{"compound": "TiAgIn", "space_group": "P63/mmc", "system": "(11-20) surface, 4.6 Å film", "method": "r2SCAN", "mean NN distance [Å]": 2.891, "geometric slab thickness excluding atomic radii [Å]": 2.894, "shortest interatomic distance [Å]": 2.867}
{"compound": "RhNi3Al4", "space_group": "P4/mmm", "system": "(110) surface, 6.1 Å film", "method": "r2SCAN", "mean NN distance [Å]": 2.451, "geometric slab thickness excluding atomic radii [Å]": 4.303, "shortest interatomic distance [Å]": 2.366}
{"compound": "CoNi4Pd3", "space_group": "I4/mmm", "system": "(100) slab, 9.2 Å film", "method": "r2SCAN", "mean NN distance [Å]": 2.494, "geometric slab thickness excluding atomic radii [Å]": 7.660, "shortest interatomic distance [Å]": 2.391}
{"compound": "Al3Co2Mn", "space_group": "P4/mmm", "system": "(110) slab, 6.0 Å film", "method": "PBEsol", "mean NN distance [Å]": 2.414, "geometric slab thickness excluding atomic radii [Å]": 4.224, "shortest interatomic distance [Å]": 2.347}
{"compound": "CuIn", "space_group": "I4/m", "system": "(100) slab, 14.1 Å film", "method": "r2SCAN", "mean NN distance [Å]": 2.585, "geometric slab thickness excluding atomic radii [Å]": 12.68, "shortest interatomic distance [Å]": 2.450}
{"compound": "Ge2Mo3SiTi3", "space_group": "P-62m", "system": "(10-10) slab, 12.0 Å film", "method": "r2SCAN", "mean NN distance [Å]": 2.530, "geometric slab thickness excluding atomic radii [Å]": 10.27, "shortest interatomic distance [Å]": 2.417}
{"compound": "GdMg3", "space_group": "Fm-3m", "system": "(110) slab, 5.1 Å film", "method": "PBEsol", "remark": "not the ground state", "mean NN distance [Å]": 3.134, "geometric slab thickness excluding atomic radii [Å]": 3.471, "shortest interatomic distance [Å]": 3.113}
{"compound": "Br6Cs2MnSr", "space_group": "P-3m1", "system": "(10-10) slab, 13.3 Å film", "method": "HSE06", "mean NN distance [Å]": 2.947, "geometric slab thickness excluding atomic radii [Å]": 11.32, "shortest interatomic distance [Å]": 2.699}
{"compound": "GeN2Sr2", "space_group": "Cmce", "system": "(110) slab, 7.3 Å film", "method": "r2SCAN", "mean NN distance [Å]": 2.114, "geometric slab thickness excluding atomic radii [Å]": 6.477, "shortest interatomic distance [Å]": 1.822}
{"compound": "CoPS3", "space_group": "C2/m", "system": "ultrathin sheet, 1 layer", "method": "r²SCAN+rVV10", "mean NN distance [Å]": 2.115, "thickness t measured between outermost atomic centres [Å]": 2.816, "lattice constant a [Å]": 5.728}
{"compound": "GaRh3", "system": "thin (111)-oriented layer, about 13 Å thick, with Al for the outermost Ga", "method": "PBEsol", "mean NN distance [Å]": 2.637, "thickness t measured between outermost atomic centres [Å]": 10.83, "nearest-neighbour distance from a substitution site to the rest of the slab [Å]": 2.620}
{"compound": "CaP4", "space_group": "P21/c", "system": "(010) slab, 5.2 Å film", "method": "HSE06", "mean NN distance [Å]": 2.242, "geometric slab thickness excluding atomic radii [Å]": 3.941, "shortest interatomic distance [Å]": 2.019}
{"compound": "In2Sn7", "space_group": "P-31m", "system": "(10-10) slab, 4.9 Å film", "method": "PBEsol", "mean NN distance [Å]": 3.116, "geometric slab thickness excluding atomic radii [Å]": 3.191, "shortest interatomic distance [Å]": 3.005}
{"compound": "BaGa", "space_group": "P63/mmc", "system": "(11-20) slab, 11.2 Å film", "method": "r2SCAN", "mean NN distance [Å]": 2.963, "geometric slab thickness excluding atomic radii [Å]": 8.628, "shortest interatomic distance [Å]": 2.559}
{"compound": "Ag3BaSb2", "space_group": "C2/m", "system": "(110) slab, 8.8 Å film", "method": "r2SCAN", "mean NN distance [Å]": 2.875, "geometric slab thickness excluding atomic radii [Å]": 7.621, "shortest interatomic distance [Å]": 2.652}
{"compound": "C4Nb2TiW", "space_group": "R3m", "system": "(11-20) slab, 7.7 Å film", "method": "r2SCAN", "mean NN distance [Å]": 2.091, "geometric slab thickness excluding atomic radii [Å]": 6.417, "shortest interatomic distance [Å]": 2.013}
{"compound": "orthorhombic AlGdO3", "system": "(100) slab, 8.0 Å film", "method": "PBEsol", "mean NN distance [Å]": 1.942, "geometric slab thickness excluding atomic radii [Å]": 7.162, "shortest interatomic distance [Å]": 1.819}
{"compound": "Mo2Pd3", "space_group": "I4/mmm", "system": "(101) slab, 8.1 Å film", "method": "r2SCAN", "mean NN distance [Å]": 2.623, "geometric slab thickness excluding atomic radii [Å]": 7.197, "shortest interatomic distance [Å]": 2.460}
{"compound": "MgScPt", "system": "(001) film, about 8 Å thick (on the ordered crystal's own axes), with Ti for the outermost Sc", "method": "PBEsol", "mean NN distance [Å]": 2.578, "thickness t measured between outermost atomic centres [Å]": 6.100, "nearest-neighbour distance from a substitution site to the rest of the slab [Å]": 2.473}
{"compound": "V4InAlC2", "space_group": "P-6m2", "system": "(11-20) surface, 7.3 Å film", "method": "r2SCAN", "mean NN distance [Å]": 2.154, "geometric slab thickness excluding atomic radii [Å]": 6.362, "shortest interatomic distance [Å]": 1.883}
{"compound": "Ge2Ru3Sc3Si", "space_group": "P-62m", "system": "(10-10) slab, 17.9 Å film", "method": "r2SCAN", "mean NN distance [Å]": 2.559, "geometric slab thickness excluding atomic radii [Å]": 16.61, "shortest interatomic distance [Å]": 2.380}
{"compound": "ordered Hg0.8Zn0.2S", "space_group": "I-4m2", "system": "(100) slab, 6.1 Å film", "method": "PBEsol", "mean NN distance [Å]": 2.435, "geometric slab thickness excluding atomic radii [Å]": 4.452, "shortest interatomic distance [Å]": 2.293}
{"compound": "Mg2TaN3", "system": "(100) film, about 10 Å thick ({11-20} on the underlying hexagonal axes), with Zn for the outermost Mg", "method": "PBEsol", "mean NN distance [Å]": 1.941, "thickness t measured between outermost atomic centres [Å]": 8.147, "nearest-neighbour distance from a substitution site to the rest of the slab [Å]": 1.901}
{"compound": "tetragonal NbO4Y", "system": "(001) slab, 13.6 Å film", "method": "HSE06", "mean NN distance [Å]": 1.926, "geometric slab thickness excluding atomic radii [Å]": 12.81, "shortest interatomic distance [Å]": 1.817}